Computed values

Ag2CuPTe4 (I-4, tetragonal), interstitial nitrogen / a hydrogen-like model (on r2SCAN+rVV10's band mass) (remark: a hydrogen-like estimate) / acceptor level position above Ev 0.02 eV / deepest defect transition level, from the nearer of the VBM and CBM 0.02 eV
As2Ir2La (1 1 2) (P4/nmm, tetragonal) / r2SCAN+rVV10 / surface energy per unit area 1.19 J/m^2
GaTe3Zr3 (P21/m, monoclinic) / DFT (PBEsol) / shear modulus μ 37 GPa / tensile modulus 93 GPa
ThFeCo4Si3 (P63/m) / DFT (r2SCAN) / volumetric mass density 8.44 g/cm³ / energy above the convex hull of competing phases 164 meV per atom / cohesive energy of the solid 5.27 eV per atom / electronic density of states at the Fermi level N(EF) 0.48 per eV per atom
brownmillerite Sr2In2O5 (Ima2) / HSEsol / calculated direct band gap 2.32 eV / volumetric mass density 5.92 g/cm³ / energy above the convex hull of competing phases 43 meV per atom
strontium metavanadate (C2/m, monoclinic) / DFT (r2SCAN) / shear modulus μ 22 GPa / tensile modulus 52 GPa
GeNiSi (F-43m, cubic) / DFT (r2SCAN) / enthalpy of formation -0.19 eV per atom
CeCuGe2 (0 0 1) (Cmcm, orthorhombic) / DFT (r2SCAN) / surface energy per unit area 0.97 J/m^2
Tl2CdGeTe4 (I-42m) / r2SCAN+rVV10 / elongation of the Wulff shape 1.67 / degree of flatness of the equilibrium particle shape 1 / Wulff area ratio A_{hkl}/A_total for the dominant form 26 % / area-weighted mean surface energy from the Wulff construction 0.37 J/m^2 / ΔEf (5 nm particle) -0.234 eV per atom / ECS sphericity 0.94
fergusonite LuNbO4 (C2/c) / hybrid DFT (HSE06) / high-frequency dielectric constant 4.30 / wavenumber of the lowest optical phonon at the Γ point 111 cm^-1 / highest Γ-point phonon frequency including LO–TO splitting 862 cm^-1
K2TeO3 (P-3) / DFT (r2SCAN) / enthalpy of formation -1.64 eV per atom
bixbyite indium oxide, interstitial sodium / a hydrogen-like model (on r2SCAN's band mass) (remark: a hydrogen-like estimate) / position of the defect's donor level below E_CBM 0.03 eV / deepest defect transition level, from the nearer of the VBM and CBM 0.03 eV
Na2O5Os (Cc, monoclinic) / DFT (r2SCAN) / volumetric mass density 4.70 g/cm³ / energy above the convex hull of competing phases -27 meV per atom / cohesive energy of the solid 4.47 eV per atom
tristrontium aluminate (I4/mmm, tetragonal) / the study of doping limits (r2SCAN, against HSE06's band edges) / n-type doping limit below the CBM 0.61 eV / p-type dopability limit above the valence band edge 0.41 eV
tistarite (titanium(III) oxide) / DFT (r2SCAN) / shear modulus μ 96 GPa / tensile modulus 254 GPa; vs observed: shear modulus 94.5 GPa
Ta5Si3N (P63/mcm), (21-32) surface / DFT (r2SCAN) / surface energy per unit area 2.38 J/m^2
Pt5SiSn (1 1 2) (P4/mmm, tetragonal) / DFT (r2SCAN) (remark: on (112), O next to Si, H to Pt) / ΔE‡_diss(H2O*, r²SCAN) 0.50 eV / ΔE‡_diss from H2O(g) (r²SCAN) 0.12 eV / E_ads(dissociated H2O, adjacent fragments, r2SCAN) -0.79 eV / ETS(H2O dissociation, r²SCAN) 0.123 eV
BaPt2S3 (P41212), (101) surface / DFT (r2SCAN) (remark: may be polar) / surface energy per unit area 0.84 J/m^2
CuZn3InS5 (P1) / DFT (r2SCAN) / ε_elec from r2SCAN 6.23
Be17Zr2 (R-3m, rhombohedral) / r2SCAN+rVV10 / cell volume per atom 9.4 Å^3/atom
Ca2In (P63/mmc, hexagonal) / DFT (r2SCAN) / elongation of the Wulff shape 1 / degree of flatness of the equilibrium particle shape 1.14 / Wulff area ratio A_{hkl}/A_total for the dominant form 22 % / area-weighted mean surface energy from the Wulff construction 0.665 J/m^2 / ΔEf (5 nm particle) -0.280 eV per atom / ECS sphericity 0.98
CdRbS3Y (Cmcm, orthorhombic) / r2SCAN+rVV10 / total magnetic moment per atom 0.00 μ_B/atom
Bi2La4O9 (1 -1 2) (P1, triclinic) / DFT (r2SCAN) / surface energy per unit area 0.55 J/m^2
Co3Ir (P-6m2, hexagonal) / DFT (r2SCAN) / ΔE for the lowest-energy site swap of two unlike atoms -0.47 eV
In4Pt3Sr2 (P-62m, hexagonal) / DFT (r2SCAN) / volumetric mass density 9.49 g/cm³ / energy above the convex hull of competing phases -8 meV per atom / cohesive energy of the solid 4.18 eV per atom / electronic density of states at the Fermi level N(EF) 0.42 per eV per atom
alpha-zirconium (P63/mmc, hexagonal) / DFT (r2SCAN) / total magnetic moment per atom 0.00 μ_B/atom
AuS2Sc (R-3m, rhombohedral) / hybrid DFT (HSE06) / calculated direct band gap 3.00 eV
AgCdF6 (P-1, triclinic) / r2SCAN+rVV10 / volumetric mass density 5.13 g/cm³ / energy above the convex hull of competing phases 29 meV per atom / cohesive energy of the solid 2.77 eV per atom
calcite-type chromium borate / DFT (r2SCAN) / volumetric mass density 4.26 g/cm³ / energy above the convex hull of competing phases -35 meV per atom / cohesive energy of the solid 6.16 eV per atom
Ag2Mg3 (I4/mmm, tetragonal) / DFT (r2SCAN) / volumetric mass density 5.09 g/cm³ / energy above the convex hull of competing phases 6 meV per atom / cohesive energy of the solid 2.35 eV per atom / electronic density of states at the Fermi level N(EF) 0.26 per eV per atom
Cu2Rb2S4Zr (P42/mcm, tetragonal) / DFT (r2SCAN) / ε_elec from r2SCAN 4.83
Al2O7Si2 (C2/c, monoclinic) / hybrid DFT (HSE06) / enthalpy of formation -3.02 eV per atom; vs observed: Al2O7Si2 (metakaolinite): formation enthalpy -3341 kJ/mol (298 K)